First-principles data

Crystal  Space group  Case  Theory  Remark  Result
Pt(111)-(2×2) with 0.25 ML of O in fcc sites  -  O atom (in C8H10O2Ru; bonded to C; the higher in binding energy of 2 such) of the adsorbed product of the step Ru(dmbd)(CO)3 → Ru(dmbd)(CO)2* + CO* (dmbd = 2,3-dimethylbutadiene), surface concentration Γ = 0.94 nm⁻²  r2SCAN ΔSCF on r2SCAN+rVV10 geometries  its lab check passed, but had no case like this; the program warned about the relaxation's electronic state; the product may have lower forms  O 1s binding energy (referenced to the Fermi level, calibrated to one measured line) 531.39 eV
the gas-phase ligand exchange Ru(C2H5)Cp(CO)2 + TiCl4 → RuCpCl(CO)2 + Ti(C2H5)Cl3  -  -  PW6B95-D3(BJ)//ωB97X-D3(BJ)  not checked against measurements  enthalpy of reaction at 298 K 54.3 kJ/mol
wurtzite GaN  P6_3mc  (Fe_Ga + S_N) complex, charge +1, spin 5/2, about C3v symmetry, nucleus: N with 4 Ga at 1.96 to 1.98 Å, 2.79 Å from the atom with the most spin  r2SCAN on HSE06 geometries  -  ¹⁴N NQCC 0.15 MHz; net spin within the atom's Voronoi cell 0.028 electrons
Mo(110), with half a layer of O in threefold hollows (2×1)  -  surface Mo atom (bonded to O and 10 Mo, and to C of the adsorbate; 1.1 Å below the adsorbate-free surface's top heavy atom) beside reacted Hf(MeCp)2Me(OMe) (split into C13H17HfO (on Mo and O) and CH3 (on Mo)), coverage 0.55 per nm²  r2SCAN ΔSCF on r2SCAN+rVV10 geometries  its lab check passed, but had no case like this; other products may be lower  Mo 3d5/2 binding energy (referenced to the Fermi level, calibrated to one measured line) 228.13 eV; E_B(Mo 3d5/2) − E_B(substrate Mo 3d5/2) 0.24 eV; Mo 3d5/2 CLS in the initial-state approximation, relative to the substrate peak 0.34 eV; final-state (screening) contribution to the Mo 3d5/2 binding energy shift from the substrate line -0.10 eV
cubic Y2O3  -  (F_O + Zr_Y) complex, charge +1, spin 1/2, on the Y site with 6 O at a mean 2.28 Å, about C1 symmetry, nucleus: Y with 6 O at 2.25 to 2.34 Å, 3.48 Å from the atom with the most spin  PBEsol on HSE06 geometries  -  net spin within the atom's Voronoi cell 0.005 electrons
amorphous In-Ga-O with In:Ga = 1:5  -  O atom (bonded to 3 Ga; 3.39 Å from the defect) at interstitial H (charge +1; as a hydroxyl; nearest metals Ga at 2.4 Å, Ga at 2.5 Å, Ga at 2.6 Å, Ga at 2.8 Å and Ga at 3.1 Å)  LAK on r2SCAN geometries  such values missed their lab check; a learned potential made the glass; includes a lasting rearrangement of the glass  oxygen-17 quadrupolar coupling C_Q 4.40 MHz
loss of one H atom from adsorbed CH3CH2I to the Rh(111) surface, leaving CH3CHI* and H*, at a PF3 precoverage of 3.0 per nm²  -  A = 1.01 nm²  RPBE//rev-vdW-DF2  the barrier may be too high, as the path starts above the reactants' lowest state; only an estimate, as no saddle converged; a reactant or product has no intact minimum; the clean surface's value is doubtful; further bonds break past the saddle  ΔΔE_TS (covered − clean, each vs. gas phase) 0.85 eV
amorphous In-Ga-O with In:Ga = 3:1  -  In atom (bonded to 6 O at 2.14 to 2.29 Å), defect-free quenched configuration #7  r2SCAN with semicore states  such values missed their lab check, which had only other elements; a learned potential made the glass; the sign means little, as η is near 1  C_Q(¹¹⁵In) 165 MHz
heterostructure of monolayer ZrS2 on polar monolayer CuGaP2Se6  -  ZrS2 on the polar layer's Cu-bearing face, √3×√3 on 1×1 cells twisted by 30°, polar layer strained to fit with its dipole pointing at the interface  HSE06 on r2SCAN+rVV10 geometries  not checked against measurements  valence band top relative to E_vac on the upper side, at the folded-zone K point of the supercell -6.155 eV; proportion of the valence-band-edge state localised in layer 1 from the bottom 100 %; proportion of the valence-band-edge state localised in layer 2 from the bottom 0.00 %; conduction band minimum relative to the vacuum above, at M in the supercell's folded zone -5.100 eV; proportion of the conduction-band-edge state localised in layer 1 from the bottom 1 %; proportion of the conduction-band-edge state localised in layer 2 from the bottom 99 %
ZrN  Fm-3m  interstitial vanadium diffusion  r2SCAN meta-GGA  -  Q_B(V, TS) from Bader charge analysis 0.65 e; magnetic moment of V at the transition state 0 μB; V_rel (saddle point) 19.3 Å3; closest V-N contact in the saddle-point configuration 1.90 Å; closest V-Zr contact in the saddle-point configuration 2.06 Å
substitutional Co atom in the top layer of Cu(100)  -  -  rev-vdW-DF2  -  h_Co above the clean-surface top atomic plane -0.03 Å; displacement Δr of Co from its nominal lattice site 0.03 Å; r(Co–nearest Cu) 2.49 Å; net charge on cobalt (Bader partitioning) 0.08 e; Δm_tot of the slab 1.6 μB; maximum host-atom displacement 0.03 Å
vacuum-separated Hf0.5Zr0.5O2 (111) slab containing 6 cation layers and constructed from the monoclinic structure (space group P21/c)  -  Hf/Zr alternating planes, bare surfaces, 2 Y_Hf and 1 V_O per 49 Å² cell, dopants in the central layers  PBEsol on r2SCAN+rVV10 geometries  not checked against measurements  doping reaction energy (reactant: bixbyite Y2O3, by-product: monoclinic HfO2) 0.649 eV per Y; absolute change in vacuum-level offset upon doping 0.23 eV
shorted FeCAP made of (001)-oriented Pca21 HfO2 and (111)-oriented, vanadium-terminated VN electrodes  -  monodomain film of 8 cation layers, rocksalt VN electrodes strained to the film lattice, sharp interfaces, P relative to cubic fluorite  LDA on r2SCAN+rVV10 geometries  not checked against measurements  electric field in the film perpendicular to the interfaces (positive in the polarisation direction) 2.8 MV/cm
Re_6 cluster on a 1T-HfS2 monolayer  -  lowest-energy geometry found, no chemical reaction with the support  rev-vdW-DF2  the same calculation in r2SCAN+rVV10 missed its lab check; a much lower form may have been missed; rests on an intact structure that is metastable against reacting with the surface; the flat form isn't level  −E_form per atom of the adsorbed cluster, relative to isolated adatoms (positive = stable) 1.11 eV; energy per metal atom referenced to the bulk phase of the metal 2.69 eV; average binding energy per atom of the supported cluster, free-atom reference (positive = bound) 5.39 eV; splitting energy into 4-atom + 2-atom adsorbed clusters 4.37 eV
tungsten on the gallium site near the interface of a-Al2O3 on a-InGa3Zn2O8  -  distance to interface 1 = 0.6 Å, in a-InGa3Zn2O8, O coordination number 4  TASK  one site in one model; one charge is only metastable; the glass itself may hold the carrier; includes a wider rearrangement of the stack; a lower state of another sort isn't counted; not converged with the cell's size  E(+3/+2) − E_V, with E_V of amorphous InGa3Zn2O8 2.73 eV
vitreous TiO2  -  reaction Ti-O + HCl → Ti-Cl + H-O of one molecule with one Ti-O bond, initial state with the molecule next to one 1.92 Å bond chosen for a low-lying saddle point, target Ti bound to 5 O, departing O bound to 3 Ti at 101° and 131° from the bond  r2SCAN+rVV10  a learned potential made the glass  net Bader charge of the titanium atom under attack 2.26 e; Bader charge on the leaving O atom -1.25 e; Bader charge on the Cl atom of the molecule -0.39 e; q_Bader(transferred H) 0.38 e